Simulation summary

Task: estimate the GGA-PBEsol result for ordered Pd₄Se₀.₅S₀.₅ (P4̄).
Answer: mean atomic volume 14.9 Å3/atom

Q: What does HSE give for Au₃Ag₂MgSr (C2) (using the CaMgAg₂Au₃ cell parameters)?
A: The computed bandgap is 0.00 eV.

Task: estimate the LDA result for InPd₃ (Pm3̄m).
Answer: elastic stiffness constant C44 80.54 GPa, Poisson's ratio ν_H in the Hill approximation 0.378, longitudinal acoustic velocity (polycrystalline average) 4.670 km/s, aggregate shear-wave velocity V_S 2.066 km/s and Debye characteristic temperature from elastic data 280.3 K

Task: estimate the r2SCAN+SOC result for Sr4Pd8Bi3Sb (Fmm2) (+3% biaxial strain in the (010) plane).
Answer: DOS within ~0.4 eV of E_F 0.441 states/eV per atom

Q: What does r²SCAN give for YFe2C2 (I4/mmm) (on the lattice of LaFe2C2)?
A: The elastic stiffness constant C33 is 160.2 GPa, the elastic stiffness constant C44 is 17.65 GPa, the Poisson's ratio ν_H in the Hill approximation is 0.288, the longitudinal acoustic velocity (polycrystalline average) is 5.314 km/s, the aggregate shear-wave velocity V_S is 2.900 km/s and the Debye characteristic temperature from elastic data is 416.9 K.

Q: What does LDA give for Zn₂MgF₆ (P3̄1m)?
A: The harmonic mean of the directional hole effective masses is 1.908 m0.

Task: estimate the r²SCAN result for scheelite lutetium niobate.
Answer: mean atomic volume 11.9 Å3/atom

Task: estimate the HSE06+D3 result for oxygen (P4₂/mnm) (external pressure of 6 GPa).
Answer: unit-cell edge length a 4.027 Å, c 3.125 Å, crystallographic density D_x 2.098 g/cm3, mean nearest-neighbor separation 1.205 Å, distance from oxygen to the closest atom in its first coordination shell 1.205 Å and longest O–neighbour distance in the first coordination sphere 1.205 Å
Experimentally, O2 (solid) at ambient pressure has a density of 1.366 g/cm³ (50 K).